AgSn in R-3m was studied in r2SCAN, where its atomic volume equals 22 Å3/atom.

Within MEAM (force field), MnFeCo2Ni4 in Pmm2 ((010) biaxial strain, ε = -0.5%) is found to have an atomic volume of 11 Å3/atom.

ScInAl2N4 in P2/m was studied in PET-MAD-S 1.6 (machine-learned potential), where its atomic volume equals 10 Å3/atom.

Within PET-OMat-S (machine-learned potential), famatinite-type Cu3AsSe4 ((001) biaxial strain, ε = +1%) is found to have an atomic volume of 22 Å3/atom.